Computed values

Task: estimate the ωB97M-V//ωB97X-D3(BJ) result for gaseous (SiMeCl2)2 (name: 1,1,2,2-tetrachloro-1,2-dimethyldisilane) (remark: not checked against measurements).
Answer: vertical detachment energy (VDE) of the anion 1.95 eV